DFT results

At the WC level, Ga3AlAs4 in P3m1, #156 shows a computed widest gap near the Fermi level of 0.559 eV and a computed gap between filled and empty levels of 0.559 eV. As measured, Ga0.75Al0.25As (alloy, F-43m) has a band gap of 1.81 eV (film, 300 K, direct, reflectivity).